First-principles data

Q: What does PBEsol give for a vanadium atom occupying a Re lattice site in ReCaBa2O6 (I4/m) (1 in 4)?
A: The density of states within about 0.4 eV of the Fermi level is 0.338 states/eV per atom.